Simulation summary

With r²SCAN+rVV10, we obtain for wurtzite Al₀.₈₃Sc₀.₁₇N with 8.33% La on the cation sublattice (stress-free, one quasi-random Al36Sc8La4N48 cell) a longitudinal sound velocity v33^D of 8.79 km s⁻¹. Calculations on the gas-phase dissociative electron attachment e⁻ + TiCpCl3 → TiCpCl2 + Cl⁻ with B2GP-PLYP-D3(BJ)//ωB97X-D3(BJ) (remark: not checked against measurements) yield a thermochemical threshold Eth(0 K) of 0.33 eV. Calculations on an O atom (of a hydroxyl; neighbours Ga at 1.90 Å (which has 4 O), In at 2.32 Å (6 O); H at 0.982 Å; 0.98 Å from the defect) at interstitial H (charge -1; as a hydroxyl; nearest metals Ga at 2.4 Å, Zn at 2.6 Å, In at 2.8 Å, Ga at 3.1 Å and Zn at 3.3 Å) in amorphous InGaZnO₄ with HSE06 on r²SCAN geometries (remark: such values missed their lab check; a learned potential made the glass; metals trap two of the electrons, and in HSE06 such forms are almost never as stable as charge +1; includes a lasting rearrangement of the glass) yield a ¹⁷O quadrupole coupling C_Q (eQV_zz/h) of 7.46 MHz and an electric-field-gradient (EFG) asymmetry η of 0.61. Calculations on the etch step *Zr + *OH + HI(g) → *Zr-I + H2O(g) (HI turning OH into H2O) on ZrO₂(1̄11) in the monoclinic phase, hydroxylated with 4.5 bridge-site OH per nm² (1.33 nm² cell) with RPBE//r²SCAN+rVV10 (remark: not checked against measurements; no saddle was found; the barrier from the intact adsorbed state is unknown) yield an overall activation barrier including product desorption (maximum energy increase from any state to a subsequent one) of 0.45 eV. With HISS, we obtain for a regular Hf-O bond near the interface of amorphous HfO2 on amorphous In2O3 (2.0 Å into the amorphous HfO2 from interface 1, total charge 0, reaction: Hf-O + H2 → Hf-H + H-O) (remark: one path at one site in one model; an end point may not be fully relaxed; not checked against measurements) an energy of the initial state with respect to the neutral site plus free H₂ of 0.51 eV. With ωB97M-V//ωB97X-D3(BJ), we obtain for the gas-phase dissociative ionization e⁻ + SeEtCl → SeCl + C2H5⁺ + 2 e⁻ (remark: not checked against measurements) a thermochemical threshold Eth(0 K) of 10.56 eV. Calculations on Ag on Si's site in diamond cubic Si (Fd-3m) (charge -2, spin 1/2, about C1 symmetry, nucleus: Si with 3 Si at 2.31 to 2.36 Å and 1 Ag at 2.40 Å, 3.79 Å from the atom with the most spin) with HSE06 yield an atomic spin population (Voronoi partitioning) of 0.141 electrons, a site-projected net spin of s character (PAW sphere) of 0.012 electrons, a Np↑ − Np↓ in the atom's PAW sphere of 0.051 electrons and a d-orbital spin population in the atom's PAW sphere of 0.001 electrons. With rev-vdW-DF2, we obtain for Al(N(CH3)2)Cl2 adsorbed on Al/Sc-terminated Al3Sc(111) a max. Al-Cl bond length (adsorbate) of 2.23 Å.